{"compound": "reaction of the HF2⁻ anion with Y(OH)F(H2O)–OY(OH)2(H2O) (model compound for Y2O3) that cleaves the Y–O linkage in water", "system": "3 additional explicit waters, etchant concentration 1 mol/L, via initial coordination of the entering group to the metal", "method": "r2SCAN-D4/SMD//B3LYP-D4", "remark": "this method missed its lab check; includes the metal's uptake of water; the metal may hold too few waters; forms with a further bridge, which can be much lower, were left out", "free energy of the second transition state (formation of the Y–F bond) relative to the isolated reactants at 25 °C [kJ/mol]": -104.5, "free energy of intermediate 2, with the bond unbroken and a new non-aqua ligand on the metal centre, relative to the isolated reactants at 25 °C [kJ/mol]": -147.1, "Gibbs energy of the third transition state relative to the separated reactants (Y-O forms and Y-O breaks, 25 °C) [kJ/mol]": -100.0}
{"compound": "the aqueous cleavage of the Si-C bond of SiH-CH2 at a corner of the cage Si4(CH2)6, whose other corners bear H (a cluster model of SiC) by acid hydrolysis with H3O⁺", "system": "3 further explicit waters, etchant at 1 mol/L, dissociative path", "method": "ωB97M-V/C-PCM//B3LYP-D4", "remark": "this method missed its lab check; in ωB97M-V/SMD it lies below a neighboring minimum, so is no barrier from that side; probably too high, as the hydronium must stay beside the bond", "Gibbs energy of the second transition state relative to the separated reactants (Si-C breaks, 25 °C) [kJ/mol]": 161.7}
{"compound": "aqueous cleavage of the Si-O bond of Si(CH3)2-O in the ring Si(CH3)2O(SiH2O)3 (a cluster model of a low-k organosilicate) by HF2⁻", "system": "1 M etchant, 3 more waters treated explicitly, associative channel", "method": "r2SCAN-D4/SMD//B3LYP-D4", "remark": "this method missed its lab check; in ωB97M-V/SMD it lies below a neighboring minimum, so is no barrier from that side", "free energy of the second transition state (Si–O bond breaking and hydrogen transfer) with respect to the isolated reactants at 25 °C [kJ/mol]": 65.4}
{"compound": "the aqueous cleavage of the Si-N bond of Si(OSiH3)3-NHSiH3 (a cluster model of silicon oxynitride) by HO2⁻ (keeping its O-O bond)", "system": "3 further explicit waters, etchant at 1 mol/L, associative path", "method": "r2SCAN-D4/SMD//B3LYP-D4", "remark": "this method missed its lab check; in ωB97M-V/SMD it lies below a neighboring minimum, so is no barrier from that side", "ΔG‡(TS2, H transfer) measured from the separated reactants at 25 °C [kJ/mol]": 17.0, "ΔG(separated reactants → Si-N cleavage TS3) at 25 °C [kJ/mol]": 25.0}